DFT results

gaseous Sb(NHMe)3⁻, doublet, anion of: tris(methylamido)antimony
functional: ωB97X-D3(BJ)
remark: the ion is at best metastable
center-to-ligand d_min(Sb–N): 2.079 Å
longest center-to-ligand Sb–N distance: 2.210 Å
smallest angle subtended at antimony by two bonded nitrogen atoms: 79 deg
maximum N-Sb-N angle: 144 deg